triclinic H3Se2 in P1, at 1 GPa by r²SCAN -> electron effective mass 0.46 m_0
rhombohedral Nb-Cu compound Nb6Cu7 in R-3m by r²SCAN -> DOS within ~0.4 eV of E_F 0.964 states/eV per atom
RbKMoCl4Br2 in C2 by PBEsol -> volume 27.9 Å^3/atom
rhombohedral phosphorus, -1% uniaxial strain along [1-100] by LDA -> DOS within ~0.2 eV of E_F 0.191 states/eV per atom, average Fermi velocity 6.307 10⁵ m/s
stannite copper zinc silicon sulfide in I-42m, -0.8% biaxial strain in the (110) plane by PBEsol -> calculated lowest direct band-gap energy E_dir 1.260 eV; vs experiment: unstrained Cu2ZnSiS4 (wurtz-stannite, Pmn21): smallest direct gap 3.32 eV (300 K)
monoclinic C12H10S2 in P2_1/c by HSE06+D3 -> calculated lowest direct band-gap energy E_dir 3.007 eV
orthorhombic Ba-Pd-Bi compound BaPdBi2 in Cmcm by r²SCAN -> calculated E_gap 0.00 eV
rhombohedral Pb3CdS2Se2 in R3m, -0.75% biaxial strain in the (11-20) plane by TASK -> calculated E_gap 1.53 eV
tetragonal Au-In-Bi compound Au2InBi in P4/mmm, -2.25% uniaxial strain along [100], other dimensions held by PET-MAD-S 1.6 (machine-learned potential) -> strain energy 3.754 meV per atom, stress along the uniaxial loading direction (positive for tension) -2.151 GPa
cubic tungsten nickel gallium sulfide W4NiGaS8 in F-43m by r²SCAN -> G_H 44.06 GPa, VRH-averaged elastic modulus E 119.7 GPa, C11 187.6 GPa, C12 116.7 GPa, C44 50.97 GPa, Poisson's ratio (Voigt–Reuss–Hill average) 0.358
orthorhombic Ba-Ca-Zn-Cu compound Ba2Ca2ZnCu in Amm2 by PBEsol -> volume 35.3 Å^3/atom
TiNbMoCu in Pmmm, +0.5% biaxial strain in the (001) plane by r²SCAN -> DOS within ~0.4 eV of E_F 0.839 states/eV per atom, strain energy 0.549 meV per atom, ⟨σ_∥⟩ (tension positive) 1.259 GPa